Compound & Symmetry & System & Functional & Remark & Result \\
\hline
quartz (SiO2) & #154 & (As(Si)–H(i)) defect complex, total magnetization (μB): 1 for q = -1, 0 for q = -2, metastable minimum for q = -1 & HSE06 hybrid DFT & one charge is never the lowest (negative U); the pair isn't bound at some charges; such values missed their lab check & E(q = -1, R_eq of q = -2) − E(q = -1, R_eq of q = -1) 1.86 eV; Huang–Rhys factor for lattice relaxation after the charge-state change -2 → -1, evaluated in charge state -1 51; effective phonon energy ħΩ in charge state -1, along the -1/-2 configuration coordinate 32 meV; E(q = -2, R_eq of q = -1) − E(q = -2, R_eq of q = -2) 1.91 eV; Huang–Rhys factor for lattice relaxation after the charge-state change -1 → -2, evaluated in charge state -2 71; effective phonon energy ħΩ in charge state -2, along the -1/-2 configuration coordinate 23 meV \\
monoclinic HfO2 & P21/c & interstitial H next to interstitial N, net spin 0 μB at charge +2 and 1 μB at charge +1, in a metastable form at charge +2 & DD-r²SCAN & a lower electronic state was found; one charge is never the lowest (negative U); from an extrapolated curve; such values missed their lab check & E(q = +1, R_eq of q = +2) − E(q = +1, R_eq of q = +1) 5.07 eV \\